Computed values

crystal & symmetry & theory & electronic permittivity & ionic permittivity & refractive index & birefringence & reflectance below the gap & electronic polarisability [Å³ per formula unit] \\
\hline
monoclinic CuF2 & P21/c & PBEsol+U & 2.89 & 3.41 & 1.70 & 0.140 & 0.067 & 3.17 \\